Calculated properties

the reaction RuOF* → RuO* + F* on Ru(0001) precovered with 5.9 I per nm², 1.02 nm² cell | rev-vdW-DF2 (remark: this method missed its lab check on clean surfaces' barriers; the barrier may be too low, as DFT didn't follow the whole path) | activation barrier from the adsorbed reactant 0.79 eV | reverse activation barrier from the separately adsorbed products 1.11 eV | energy of the transition state less that on the clean surface, both relative to the gas 0.90 eV